Computed values

| Crystal | System | Functional | Remark | log10 k for the surface reaction of the adsorbed reactant (k in s⁻¹, 100 °C) | log10 k for the surface reaction of the adsorbed reactant (k in s⁻¹, 200 °C) | log10 k for the surface reaction of the adsorbed reactant (k in s⁻¹, 300 °C) | log10 k for the surface reaction of the adsorbed reactant (k in s⁻¹, 400 °C) |
|---|---|---|---|---|---|---|---|
| α-cristobalite SiO2(101) with a single-silanol surface concentration of 4.9 × 10¹⁴ cm⁻² | reaction Zn-O-H* + Sn(NMe2)4 → Zn-O-Sn(NMe2)3* + HNMe2 (next cycle's ligand exchange; following O-H* + ZnMe2 → O-ZnMe* + CH4 and then O-ZnMe* + H2O → O-Zn(OH)* + CH4; the grafted Zn is bonded to one O and one OH of the surface), simulation box cross-sectional area: 1.63 nm2 | transition-state theory on rev-vdW-DF2//r²SCAN+rVV10 | r2SCAN+rVV10 missed its lab check on barriers; the barrier may be largely the molecule's release from another site; the products lie above the transition state | 8.5 | 9.3 | 9.8 | 10.2 |